Within HSE06 on r2SCAN geometries, a Zn atom (neighbours O at 1.95, 2.00, 2.02 and 2.12 Å; nearest metal Zn at 2.80 Å; 1.88 Å from the defect) at an O vacancy (charge +1; the missing O was bonded to 1 In, 1 Ga and 2 Zn; nearest metals Ga at 1.8 Å, Zn at 1.9 Å, In at 2.5 Å, Zn at 2.8 Å and Ga at 3.6 Å) in a-InGaZnO$_4$ model prepared by cooling at 3 K/ps (remark: not checked against measurements; a learned potential made the glass; it may ionize in a larger cell; the isotropic part lacks core polarization; this form is never the stable one in HSE06) is found to have an isotropic ⁶⁷Zn hyperfine coupling of 46.2 MHz, a principal ⁶⁷Zn hyperfine value (smallest in size) of 42.0 MHz, a principal ⁶⁷Zn hyperfine value (middle in size) of 45.0 MHz and a principal ⁶⁷Zn hyperfine value (largest in size) of 51.5 MHz.